Calculated properties

We ran r2SCAN meta-GGA on Co2ZnGe2 (P-3m1) and found that its total magnetic moment per atom is 0.00 μ_B/atom.

We ran r2SCAN meta-GGA on Cu3Pt2Sm (P6/mmm) (remark: 4f moments left out) and found that its total magnetic moment per atom is 0.00 μ_B/atom.

When ScO (Pmmn) is calculated with DFT (PBEsol), the total magnetic moment per atom is 0.00 μ_B/atom.

When CdAu5La (I-4m2) is calculated with r2SCAN meta-GGA, the total magnetic moment per atom is 0.00 μ_B/atom.

When HoBr2F (P63/mmc) is calculated with HSE06+D3 (remark: 4f moments left out), the total magnetic moment per atom is 0.00 μ_B/atom.

We ran HSEsol on CdHg8Sr7S16 (P-1) and found that its total magnetic moment per atom is 0.00 μ_B/atom.

We ran r2SCAN+rVV10 on Ba2GeN (Pnma) (remark: the magnetic order is undecided) and found that its total magnetic moment per atom is 0.10 μ_B/atom.

We ran r2SCAN meta-GGA on AlCdLa3S7 (P63) and found that its total magnetic moment per atom is 0.00 μ_B/atom.

We ran DFT (PBEsol) on Re2Al (I4/mmm) and found that its total magnetic moment per atom is 0.00 μ_B/atom.

When AlFeB (Cmcm) is calculated with r2SCAN meta-GGA, the total magnetic moment per atom is 0.49 μ_B/atom.

When α-PbO2 is calculated with r2SCANh, the total magnetic moment per atom is 0.00 μ_B/atom.

When La4As2Br3 (P-3m1) is calculated with optB86b-vdW, the total magnetic moment per atom is 0.00 μ_B/atom.

We ran r2SCAN+rVV10 on Sr2OCN2 (R-3m) and found that its total magnetic moment per atom is 0.00 μ_B/atom.

We ran HSE06 hybrid DFT on HgBeSi2P4 (I-4) and found that its total magnetic moment per atom is 0.00 μ_B/atom.

We ran r2SCAN+rVV10 on CaBa3Ge2 (P21/m) and found that its total magnetic moment per atom is 0.00 μ_B/atom.

We ran r2SCAN meta-GGA on SnTiNi2 (Fm-3m) and found that its total magnetic moment per atom is 0.00 μ_B/atom.

We ran r2SCAN+rVV10 on Bi2MoO10Te2 (C2/c) and found that its total magnetic moment per atom is 0.00 μ_B/atom.

When Ga6Co7Zr4 (Im-3m) is calculated with r2SCAN meta-GGA, the total magnetic moment per atom is 0.00 μ_B/atom.

We ran r2SCAN+rVV10 on SnGa4Sb2Te (I-4) and found that its total magnetic moment per atom is 0.00 μ_B/atom.

We ran r2SCAN meta-GGA on BaCoO2 (P3121) and found that its total magnetic moment per atom is 0.00 μ_B/atom.

We ran DFT (PBEsol) on Hf2Y2N3 (R-3m) and found that its total magnetic moment per atom is 0.00 μ_B/atom.

We ran r2SCAN meta-GGA on Pb2Rh3Ba (P6/mmm) and found that its total magnetic moment per atom is 0.00 μ_B/atom.

When Cs8Hg7NiH8F48 (Cm) is calculated with r2SCAN meta-GGA, the total magnetic moment per atom is 0.00 μ_B/atom.

When Ti7ZrBa8O24 (I4mm) is calculated with r2SCAN meta-GGA, the total magnetic moment per atom is 0.00 μ_B/atom.

We ran rev-vdW-DF2 on NbSb7F40 (P-1) and found that its total magnetic moment per atom is 0.00 μ_B/atom.

When CoCuS2 (R3m) is calculated with r2SCAN+rVV10, the total magnetic moment per atom is 0.00 μ_B/atom.

We ran r2SCAN+rVV10 on palmierite-type Nb2Ba3O8 and found that its total magnetic moment per atom is 0.00 μ_B/atom.

When Al2SiO4(OH)2 (Pna21) is calculated with r2SCAN meta-GGA, the total magnetic moment per atom is 0.00 μ_B/atom.

When β-MgSO4 is calculated with r2SCAN meta-GGA, the total magnetic moment per atom is 0.00 μ_B/atom.

We ran HSE06 hybrid DFT on CaB2C6 (Fmm2) and found that its total magnetic moment per atom is 0.00 μ_B/atom.

We ran r2SCAN meta-GGA on Gd3NCl6 (P-1) (remark: the magnetic order is undecided) and found that its total magnetic moment per atom is 0.00 μ_B/atom.

We ran r2SCAN meta-GGA on Ag16Hg7RuSi8O32 (P1) (remark: the magnetic order is undecided) and found that its total magnetic moment per atom is 0.05 μ_B/atom.